Computed values

r²SCAN gives ZnMg4S2Se3 [I-4m2] an E_f of -1.39 eV/atom.
r²SCAN gives Pt2NbGe2 [No. 139] an E_f of -0.11 eV/atom.
LDA gives Au2CdSiS2Se2 [No. 42] (remark: doubtful: it includes the strain energy of another functional's geometry) an E_f of -0.27 eV/atom.
PET-MAD-S 1.6 (machine-learned potential) gives Hg3Cu7 [No. 12] an E_f of 0.15 eV/atom.
LDA predicts that Cs2SnF6 [No. 225] has an E_f of -3.11 eV/atom.
GGA-PBEsol gives CaZnGe [No. 194] an E_f of -0.55 eV/atom.
HSE gives TiAlTa2O8 [No. 82] (remark: doubtful: it includes the strain energy of another functional's geometry) an E_f of -2.99 eV/atom.
mBEEF gives Y4Po3Te [No. 221] an E_f of -1.09 eV/atom.
HSE06+D3(BJ) gives ZrPt4S4Se6 [No. 156] (remark: doubtful: it includes the strain energy of another functional's geometry) an E_f of -0.70 eV/atom.
PET-OMat-S (machine-learned potential) gives CdHfN2 [No. 141] an E_f of -0.76 eV/atom.
optB88-vdW gives Ba2SrCaSe3S [No. 12] (C2/m configuration, 42% heteroatomic pairs) (remark: doubtful: it includes the strain energy of another functional's geometry) an E_f of -2.19 eV/atom.
AM05 predicts that Ga7P3As3Sb [No. 44] (remark: doubtful: it includes the strain energy of another functional's geometry) has an E_f of -0.31 eV/atom.